Simulation summary

At the DFT (r2SCAN) level, MnPd3Be in Pm-3m shows a volume of 14.7 Å³/atom.